crystal & space group & case & theory & result \\
\hline
rhombohedral ordered CaS$_{0.5}$Se$_{0.5}$ & R-3m & ε$_{biax}$ = -0.75% in the (0001) plane & OFR2 & atomic volume 23.6 Å3/atom \\
tetragonal Pt$_{2}$CoAl$_{3}$ & P4/mmm & - & DFT-PBEsol & C$_{33}$ 242.6 GPa; C$_{44}$ 91.03 GPa; isotropic Poisson ratio (VRH) 0.348; polycrystalline longitudinal elastic wave velocity v$_{l}$ 5.139 km s⁻¹; transverse acoustic velocity v$_{T}$ in polycrystalline form 2.484 km s⁻¹; θ$_{D}$^el 351.1 K \\